Simulation summary

* β-Ga2O3, Mg_Ga-Fe_Ga pair, defect charge +1, S = 3/2, Ga positions (6 × O, d_avg = 2.00 Å) and (6 × O, d_avg = 2.00 Å), ~C1 point symmetry: HSE06 (remark: the ground state is unsure) summed spin population Σρ(Fe) 2.86 electrons, summed spin population Σρ(Ga) 0.03 electrons, summed spin population Σρ(Mg) 0.00 electrons, summed spin population Σρ(O) 0.11 electrons
* MgO, Fe_Mg, charge -1, spin 3/2, about D2h symmetry: r2SCAN on HSE06 geometries summed spin population Σρ(Fe) 2.84 electrons, summed spin population Σρ(Mg) -0.01 electrons, summed spin population Σρ(O) 0.17 electrons